r2SCAN+rVV10 with HSE06 band edges gives cubic BP(110) grown on tetragonal TmOI(001) (remark: 4f levels left out) a valence-band offset (BP minus TmOI) of 0.395 eV and a conduction-band offset (BP minus TmOI) of -1.67 eV.
r2SCAN+rVV10 with HSE06 band edges gives rhombohedral CdCl₂(0001) grown on hexagonal MoSe₂(0001) a valence-band offset (CdCl₂ minus MoSe₂) of -3.43 eV and a conduction-band offset (CdCl₂ minus MoSe₂) of 0.0317 eV.
r2SCAN+rVV10 with HSE06 band edges gives orthorhombic V₂MoO₈(010) grown on tetragonal ScVO₄(110) a valence-band offset (V₂MoO₈ minus ScVO₄) of 0.472 eV and a conduction-band offset (V₂MoO₈ minus ScVO₄) of -1.72 eV.
r2SCAN+rVV10 with HSE06 band edges gives cubic RbBr(100) grown on tetragonal ZnP₂(001), coincidence cell 2 a valence-band offset (RbBr minus ZnP₂) of -2.59 eV and a conduction-band offset (RbBr minus ZnP₂) of 0.642 eV.